Calculations on PtAg5 (P4/mmm, #123) with r²SCAN yield a formation energy of -0.01 eV per atom.